Calculated properties

With SOGGA11-X, we obtain for orthorhombic KNbO₃ a calculated electronic band gap of 5.52 eV.
Calculations on monoclinic BiInS₃ (P2₁/m) with PBEsol yield an atomic volume of 24.9 Å³/atom.